First-principles data

| Compound | System | Functional | Remark | Shortest bond from adsorbate N to surface In [Å] | Largest change in F-N bond length on adsorption [Å] |
|---|---|---|---|---|---|
| NF3 adsorbed on bare InP(110) | coverage 0.68 per nm², intact | r²SCAN+rVV10 | at best metastable, as a reacted form is lower in r2SCAN+rVV10 | 2.81 | -0.012 |